First-principles data

trigonal MgZnO2(11-20) surface (P3m1) (6.6-Å-thick slab) was studied in DFT-r2SCAN, where its electron affinity χ equals 3.16 eV.